DFT results

Calculations on SrCuSb in #187 with LDA (remark: without LO-TO splitting) yield a highest phonon wavenumber at q = 0 (without LO–TO splitting) of 217 cm⁻¹. Calculations on Ti2WIn in #123 with vdW-DF3-opt2 (remark: without LO-TO splitting) yield a highest phonon wavenumber at q = 0 (without LO–TO splitting) of 283 cm⁻¹. With PBEsol, we obtain for vacancy-ordered double perovskite cesium hexachlorogermanate in #225 (remark: without LO-TO splitting) a highest phonon wavenumber at q = 0 (without LO–TO splitting) of 295 cm⁻¹. With PBEsol+SOC, we obtain for ordered Ge0.125Si0.875 in #8 (remark: without LO-TO splitting) a highest phonon wavenumber at q = 0 (without LO–TO splitting) of 501 cm⁻¹. Calculations on In5As4Sb in I-4m2 (+0.8% uniaxial strain along [001]) with r2SCAN (remark: without LO-TO splitting) yield a highest phonon wavenumber at q = 0 (without LO–TO splitting) of 221 cm⁻¹. With CHGNet 0.3.0 (machine-learned potential), we obtain for K2CoF2Br2 in C2/m (+2% biaxial strain in the (001) plane) (remark: without LO-TO splitting) a highest phonon wavenumber at q = 0 (without LO–TO splitting) of 363 cm⁻¹. With r2SCAN, we obtain for CsNbO3 in P4mm (remark: without LO-TO splitting) a highest phonon wavenumber at q = 0 (without LO–TO splitting) of 863 cm⁻¹. With vdW-DF3-opt2, we obtain for Sc3AlO in Pm-3m (remark: without LO-TO splitting) a highest phonon wavenumber at q = 0 (without LO–TO splitting) of 502 cm⁻¹. With PBEsol, we obtain for InGa2Al2P5 in #44 (remark: without LO-TO splitting) a highest phonon wavenumber at q = 0 (without LO–TO splitting) of 444 cm⁻¹. With PBEsol, we obtain for thallium hexachloroplatinate in #225 (remark: without LO-TO splitting) a highest phonon wavenumber at q = 0 (without LO–TO splitting) of 347 cm⁻¹. With r2SCAN, we obtain for ruthenium sesquisilicide in #139 (using the Ru2Al3 cell parameters) (remark: doubtful: a missing or small moment may come from starting with too little spin, or none; without LO-TO splitting) a highest phonon wavenumber at q = 0 (without LO–TO splitting) of 372 cm⁻¹. With PET-OMAD-S (machine-learned potential), we obtain for BaSr2Ga in #99 (remark: without LO-TO splitting) a highest phonon wavenumber at q = 0 (without LO–TO splitting) of 113 cm⁻¹. With PET-OMat-S (machine-learned potential), we obtain for magnesium boron nitride in #123 ((001) in-plane biaxial strain of +3%) (remark: without LO-TO splitting) a highest phonon wavenumber at q = 0 (without LO–TO splitting) of 1706 cm⁻¹. With PBEsol, we obtain for LiTiRhPb in #216 (at p = 10 GPa) (remark: without LO-TO splitting) a highest phonon wavenumber at q = 0 (without LO–TO splitting) of 422 cm⁻¹. With r2SCAN, we obtain for Al2GaP3 in R3 (remark: without LO-TO splitting) a highest phonon wavenumber at q = 0 (without LO–TO splitting) of 439 cm⁻¹. Calculations on δ′-niobium nitride (uniaxially strained by -1.5% along [1-100]) with r2SCAN (remark: without LO-TO splitting) yield a highest phonon wavenumber at q = 0 (without LO–TO splitting) of 670 cm⁻¹.